Simulation summary

With DFT (r2SCAN), we obtain for Na₂Si₂O₅ (P2₁/c) an electronic permittivity of 2.30, a lowest optical vibration of 57 cm⁻¹, a highest vibration at Γ, with the longitudinal shift of 1172 cm⁻¹ and a polar coupling factor 1/ε∞ − 1/ε0 of 0.234. With HSE06, on the structure from r2SCAN+U, we obtain for GaFeF₅ (C2/m) an electronic permittivity of 2.19. With r2SCANh, we obtain for W₂Li₂O₇ (C2) an electronic permittivity of 3.92, a lowest optical vibration at Γ of 101 cm⁻¹ and a highest vibration at Γ, with the longitudinal shift of 989 cm⁻¹. Calculations on Ti₃Bi₂O₉ (P2₁/m) with r2SCANh yield an electronic permittivity of 6.19, a lowest optical vibration at Γ of -210 cm⁻¹ and a highest vibration at Γ, with the longitudinal shift of 864 cm⁻¹. Calculations on BaZn(O2)2 (F222) with hybrid DFT (HSE06) yield an electronic permittivity of 3.25, a lowest optical vibration at Γ of 48 cm⁻¹ and a highest vibration at Γ, with the longitudinal shift of 951 cm⁻¹. Calculations on Ti₁₆La₂Ba₁₃O₄₈ (R3m) with DFT (r2SCAN) yield an electronic permittivity of 5.41, a lowest optical vibration at Γ of 66 cm⁻¹, a highest vibration at Γ, with the longitudinal shift of 802 cm⁻¹ and a mean frequency of the polar vibrations of 138 cm⁻¹. Calculations on VNb₂AlLi₂O₁₀ (I4/m) with DFT (r2SCAN) yield an electronic permittivity of 4.60, a lowest optical vibration of -79 cm⁻¹, a highest vibration at Γ, with the longitudinal shift of 1060 cm⁻¹, a largest principal refractive index of 2.22 and a largest principal Born charge of Nb of 9.86 e. With DFT (r2SCAN), we obtain for Al₂BeSiN₄ (Pc) an electronic permittivity of 4.23, a lowest optical vibration at Γ of 252 cm⁻¹, a highest vibration at Γ, with the longitudinal shift of 1016 cm⁻¹ and a mean frequency of the polar vibrations of 654 cm⁻¹.